Simulation summary

1. diamond (C), substitutional Ag dopant, charge -2, spin 1/2, about Cs symmetry, nucleus: C with 3 C at 1.48 to 1.49 Å and 1 Ag at 1.91 Å, with the most spin: HSE06 principal ¹³C hyperfine value (smallest in size) 25.8 MHz, principal ¹³C hyperfine value (middle in size) 25.9 MHz, principal ¹³C hyperfine value (largest in size) 160 MHz, core-polarization part of the isotropic ¹³C hyperfine coupling -54.5 MHz
2. 4H-SiC (P63mc), N on C's site next to Ti on Si's site, 4H polytype, charge 0, spin 1/2, on the hexagonal site of C and the quasi-cubic site of Si, about Cs symmetry, nucleus: C with 3 Si at 1.85 Å and 1 Ti at 2.13 Å, 2.13 Å from the atom with the most spin: HSE06 principal ¹³C hyperfine value (smallest in size) -14.0 MHz, principal ¹³C hyperfine value (middle in size) -15.0 MHz, principal ¹³C hyperfine value (largest in size) -17.1 MHz, core-polarization part of the isotropic ¹³C hyperfine coupling 1.30 MHz
3. monoclinic HfO2 (P21/c, #14), substitutional Nb on the Hf site neighboring substitutional C on the O site, charge 0, spin 1/2, on the O site with 4 Hf at a mean 2.20 Å, about C1 symmetry, nucleus: C with 1 Nb at 2.00 Å and 3 Hf at 2.26 to 2.37 Å, part of the defect and with the most spin: HSE06 (remark: this charge is never the stable one) principal ¹³C hyperfine value (smallest in size) -23.4 MHz, principal ¹³C hyperfine value (middle in size) -27.0 MHz, principal ¹³C hyperfine value (largest in size) 146 MHz, core-polarization part of the isotropic ¹³C hyperfine coupling -68.8 MHz